Calculated properties

Nb5Se4 [I4/m], (110) surface by RPBE => E_ads(O) from RPBE -0.603 eV
SnThSe [P4/nmm], (001)-oriented surface by RPBE => E_ads(O) from RPBE 0.03 eV, ΔE_CO* (RPBE) -0.24 eV, RPBE adsorption energy difference ΔE_O − ΔE_CO 0.27 eV
FeTiB3 [Cmcm], (010)-oriented surface by RPBE => E_ads(O) from RPBE -0.16 eV
Bi2GaLa [P6/mmm], (30-31)-oriented surface by RPBE => E_ads(O) from RPBE -0.71 eV, ΔE_CO* (RPBE) -0.52 eV, RPBE adsorption energy difference ΔE_O − ΔE_CO -0.19 eV
ZnTi4N2 [Cmcm], (130)-oriented surface by RPBE => E_ads(O) from RPBE -2.573 eV
Pd3Te2 [Cmcm], (130) surface, slab: large by RPBE => E_ads(O) from RPBE 2.287 eV
Zn4Rh3Ni [P4/mmm] by RPBE => E_ads(O) from RPBE 0.73 eV
L21 FeCo2Si, (110)-oriented surface by RPBE => E_ads(O) from RPBE -0.067 eV